{"compound": "monoclinic ZrO2", "space_group": "P21/c", "system": "Hf on Zr's site next to Ta on Zr's site, charge 0, spin 1/2, about C1 symmetry, nucleus: Zr with 7 O at 2.05 to 2.29 Å, 3.44 Å from the atom with the most spin", "method": "DFT-HSE06", "remark": "hardly checked against measurements for such a metal; the isotropic part is numerically unsure by about 3 MHz; the isotropic part lacks core polarization", "isotropic hyperfine parameter a for zirconium-91 [MHz]": -13.0}
{"compound": "HfZrO4", "space_group": "Pc", "system": "F_O-La_Hf pair, polar orthorhombic phase, Hf and Zr in alternate (001) planes, charge -1, spin 1/2, on the O site with 1 Hf and 2 Zr at a mean 2.11 Å, about C1 symmetry, nucleus: Zr with 7 O at 2.07 to 2.21 Å, 3.31 Å from the atom with the most spin", "method": "DFT-HSE06", "remark": "hardly checked against measurements for such a metal; much of the isotropic part may be the PAW potential's error; the isotropic part is numerically unsure by about 3 MHz; the orbital term is left out, and may be large; the isotropic part lacks core polarization", "isotropic hyperfine parameter a for zirconium-91 [MHz]": 16.2}